Crystal	Symmetry	Theory	Average distance from the Se site to its first coordination shell [Å]
monoclinic WSe$_3$	No. 14	DFT (PBEsol)	2.457
monoclinic BiSbSe$_3$	No. 5	DFT (PBE)	2.797
monoclinic ordered Mg$_{0.25}$Hg$_{0.75}$Se	No. 6	DFT (PBEsol)	2.629
Li2FeSe3	Cm	DFT (PBEsol)	2.403
monoclinic LiNbSe$_3$	No. 12	DFT (PBEsol)	2.598
monoclinic LaAsSe$_3$	No. 11	DFT (PBE)	2.414